DFT results

HSE gives the (010) surface of Sr2YTaO6 (P21/c) (11.7 Å film) a nearest-neighbor distance averaged over all atoms of 2.078 Å, a geometric slab thickness excluding atomic radii of 10.75 Å and a minimum interatomic distance of 1.853 Å.
r2SCAN+rVV10 predicts that monoclinic Ru2Ir3Co2(100) (C2/m) (8.7 Å film) has a calculated electronic band gap of 0.00 eV.
HSE predicts that tetragonal MgRh3In2(110) (P4/mmm) (9.0 Å film) has a D(E) averaged from about 0.2 eV below to about 0.2 eV above EF of 0.284 states/eV per atom.
LDA gives hexagonal CaCdPb(10-10) (P-62m) (6.7 Å film) (remark: doubtful: it includes the strain energy of another functional's geometry) a surface energy γ of 1.04 J/m2.
GGA-PBEsol predicts that niobium substituting for zinc (Nb_{Zn}) in ilmenite-type ZnGeO3 (R-3) (1 in 8) has a substitution energy of 1.21 eV.
r²SCAN predicts that hexagonal Mg6Y2Zr(11-20) (P6/mmm) (8.9 Å film) has a surface energy γ of 0.99 J/m2.
r²SCAN gives orthorhombic BeHg2Te3(100) (Cmc2_1) (6.5 Å film) a surface energy γ of 0.16 J/m2.
GGA-PBEsol predicts that nitrogen substituting for sulfur (N_{S}) (5-fold site) in monoclinic SnGe3S2Te2 (Pm) (1 in 8) has a calculated highest occupied to lowest unoccupied eigenvalue gap of 0.000 eV.
HSE predicts that the (010) surface of V5Ni (Cmmm) (12.0 Å film) has a D(E) averaged from about 0.2 eV below to about 0.2 eV above EF of 0.862 states/eV per atom.
vdW-DF predicts that orthorhombic NbV3Mo2Si4 (Amm2) (remark: doubtful: it includes the strain energy of another functional's geometry) has a formation energy per atom of -0.29 eV per atom.
BEEF-vdW gives the (001) surface of Fe3Co2 (I4/mmm) (14.1 Å film) a D(E) averaged from about 0.2 eV below to about 0.2 eV above EF of 0.872 states/eV per atom, a spin polarization around the Fermi energy of -68.29 % and a maximum site-projected spin moment of 2.911 Bohr magnetons.
r²SCAN predicts that neutral interstitial tin (Sn_{i}) in triclinic Cs2SnZn2Te4 (P-1) (27-atom cell) has a calculated widest band gap in the vicinity of the Fermi level of 0.366 eV and a calculated highest occupied to lowest unoccupied eigenvalue gap of 0.366 eV.